Simulation summary

Q: What does DFT (LDA) give for monolayer AgAlP<sub>2</sub>Se<sub>6</sub> with a CuInP<sub>2</sub>S<sub>6</sub>-type structure (P up, relaxed from a polar starting geometry) (remark: the same calculation in r2SCAN+rVV10 missed its lab check; it has no polar well)?
A: The z of the mobile cation relative to the layer's middle is 0.000 angstrom.